Simulation summary

Q: What does PBE give for the cobalt platinum silicide CoPtSi2 (P4/mmm) (remark: doubtful: it includes the strain energy of another functional's geometry)?
A: The ΔH_f is -0.24 eV/atom.

Q: What does r2SCAN give for FeCoSn2 (P6/mmm) (remark: doubtful: it includes the strain energy of another functional's geometry)?
A: The ΔH_f is 0.04 eV/atom.